[HSE06] sapphire (aluminum(III) oxide), C-on-Al substitution, q = +2, S = 1/2, approximately C1 symmetry: net spin on all the Al atoms = -0.02 electrons, net spin on all the C atoms = 0.00 electrons, net spin on all the O atoms = 1.02 electrons